[hybrid DFT (HSE06)] NaYCd2Te4 [P-3m1]: calculated minimum direct band gap = 1.92 eV
[r2SCAN+U] Ni5GeO8 [R-3m]: site magnetic moment (max.) = 1.74 μB, saturation magnetization = 0.00 T, absolute value of the spin polarization at EF = 100 %, FM stabilisation energy against the most favourable competing order = -40 meV per magnetic atom
[hybrid DFT (HSE06)] KVCl6 [I-4]: calculated VBM–CBM gap = 1.90 eV
[r2SCAN, intrinsic part, bands filled at 300 K] Pd8Ge [Cmmm]: spin Hall conductivity (r2SCAN) = 562 ħ/e S/cm, r2SCAN spin Hall conductivity with spin polarization parallel to the spin current = 331 ħ/e S/cm
[r2SCAN+rVV10] Pt2ZrSe4 [I41/a]: bulk modulus B0 = 111 GPa
[Ziman's formula (on r2SCAN's electron-phonon coupling, with PBEsol's spin-orbit correction)] Pd5Zn5Sb [P3m1], spin-orbit: if heavy: phonon-limited TCR at 300 K (r2SCAN, including any SOC correction) = 0.348 % per K
[strained cells' levels (r2SCAN, without spin-orbit coupling)] GeAsP [Pbam], temperature: 900, bands: hse06, carriers: holes, doping: 19: deformation potential E_def of the valence band = 3.0 eV
[r2SCAN with independent particles and G0W0's gap, at long wavelengths] Ta2O3Cl3 [Amm2], gap: G0W0, wavelength: 428, thickness: 500: n(0) (IPA) = 1.88, Δn(ω→0) in the IPA = 0.171
[DFT (PBEsol)] V2Mo3H [I-4m2], (102) facet: surface energy σ = 3.15 J m⁻²
[r2SCAN, of the electrons alone, at long wavelengths] GeWO5 [I-4]: refr. index = 2.195, double refraction = 0.002
[DFT (r2SCAN)] CaY4ReIr2AlH24 [R3m], (11-20) surface: ionisation energy = 4.44 eV
[Boltzmann equation in r2SCAN, with Pb's mass set to 72.6] Cs2PbGe [I-42d], temperature: 300, mass of: Pb, mass: 72.6: directionally averaged κL at 300 K from the r2SCAN phonon BTE with one element's mass altered = 0.23 W m-1 K-1, largest principal value of the r2SCAN BTE lattice thermal conductivity tensor at 300 K with the mass of one element artificially altered = 0.24 W m-1 K-1, minimum over directions of the lattice thermal conductivity κl at 300 K from r2SCAN Boltzmann transport with mass substitution on one element = 0.21 W m-1 K-1, r2SCAN-BTE phonon thermal conductivity anisotropy factor (highest/lowest direction) at 300 K after changing the atomic mass of one element = 1.14, orientationally averaged lattice thermal conductivity κl at 300 K with monoisotopic elements and mass substitution on one species (Peierls–Boltzmann equation, r2SCAN) = 0.23 W m-1 K-1, r²SCAN BTE mode-averaged phonon linewidth normalized by frequency at 300 K with mass substitution on one element = 5.95 %
[r2SCAN+rVV10] Na9RhSi6O18 [Pc]: shear modulus = 59 GPa, Young's modulus (Y) = 149 GPa
[DFT (r2SCAN)] TaCoSi [Pnma]: shear modulus = 150 GPa, Young's modulus (Y) = 377 GPa
[strained cells' stresses (r2SCAN)] PdBr2 [Pnnm], temperature: 600, bands: hse06, carriers: electrons, doping: 19: longitudinal elastic stiffness given to AMSET = 19 GPa
[DFT (r2SCAN)] Mn2GeSi [P21], (100) facet: surface energy σ = 1.32 J m⁻²